Simulation summary

Task: estimate the DFT-HSE06 result for LiZn2O3H in No. 36.
Answer: theoretical band gap E_g 3.42 eV

Task: estimate the r2SCAN+rVV10 result for KSe4S5 in P-1.
Answer: formation enthalpy -0.19 eV per atom